Computed values

RhPdPt in #59 | r²SCAN | ε2 at 0.5 eV excluding the intraband (Drude) term: 306 | ε2 at 0.75 eV excluding the intraband (Drude) term: 101 | ε2 at 1 eV excluding the intraband (Drude) term: 60 | ε2 at 1.25 eV excluding the intraband (Drude) term: 42 | ε2 at 1.5 eV excluding the intraband (Drude) term: 34 | ε2 at 2 eV excluding the intraband (Drude) term: 22
Sr2Cr2OSe2F2 in #139 | r²SCAN | electron DOS mass mde: 1.6 m_0 | effective density of states in the conduction band at 300 K: 5.1e+19 cm^-3 | energy separation to the next conduction band of the same spin: 1.25 eV | hole effective mass mp*: 1.2 m_0 | hole DOS mass mdh: 4.3 m_0 | valence band effective density of states Nv at 300 K: 2.2e+20 cm^-3
La3CBr5 in #15 | r2SCAN + SOC | spin-orbit-induced spin splitting in the valence band: 0.00 meV | valence-band spin-splitting strength αv: 0.00 eV Å | spin splitting ΔCB: 0.00 meV | SOC-induced spin-splitting parameter α (conduction band): 0.00 eV Å
Ir2MnAl in #123 | r²SCAN | average volume of iridium atoms by Bader partitioning: 20.6 Å^3 | average volume of manganese atoms by Bader partitioning: 9.4 Å^3 | average volume of aluminum atoms by Bader partitioning: 4.2 Å^3
WCrIr6 in #187 | r²SCAN | Vzz(W): -6.41 ×10²¹ V/m² | asymmetry parameter η of the W EFG tensor: 0.00 | Vzz(Cr): -0.39 ×10²¹ V/m² | asymmetry parameter η of the Cr EFG tensor: 0.00 | magnitude of the Cr quadrupole coupling constant: 1.42 MHz | highest NQR transition frequency for Cr: 0.710 MHz
LaCeMn2Sb2O2 in #99 | r²SCAN | Sb 5p electron count per atom (filled states): 4.2 | occupied Sb 5p band centre relative to the VBM: -2.89 eV | O 2p electron count per atom (filled states): 4.7 | occupied O 2p band centre relative to the VBM: -4.59 eV
C14H14ClNO2S in #2 | r2SCAN+rVV10 | calculated direct band gap: 3.54 eV
C12H15N5O5 in #2 | r2SCAN+rVV10 shifted to the HSE06 gap | long-wavelength limit of the optical refractive index n∞: 1.81 | electronic contribution to the dielectric constant: 3.26 | refractive index at 589 nm: 1.91 | long-wavelength birefringence: 0.453 | birefringence Δn at 589 nm: 0.630 | threshold energy for direct absorption of 1 per micrometer: 2.72 eV
NiPt6Sn in P4/mmm, 119Sn Mössbauer spectrum | r²SCAN | Sn Mössbauer isomer shift with respect to CaSnO3 or SnO2: 1.38 mm/s | quadrupole splitting ΔEQ of Sn: 0.17 mm/s | Vzz(Sn): -2.05 ×10²¹ V/m² | asymmetry parameter η of the Sn EFG tensor: 0.16
ScNi12B6 in #166 | r²SCAN | Sc 3d electron count per atom (filled states): 1.7 | band center ε_3d − EF of occupied Sc states: -2.44 eV | Ni 3d electron count per atom (filled states): 8.8 | band center ε_3d − EF of occupied Ni states: -2.54 eV | B 2p electron count per atom (filled states): 2.7 | band center ε_2p − EF of occupied B states: -4.77 eV
Ta2Rh3Zn in #164 | r²SCAN | Fermi-level density of states: 0.58 per eV per atom
Sr3Pb(CO3)4 in #155 | HSE | calculated band-gap energy: 5.65 eV